Calculated properties

According to rev-vdW-DF2, α-SnO (P4/nmm) has a total-energy difference E − E_Cmc21 of -118.5 meV atom⁻¹.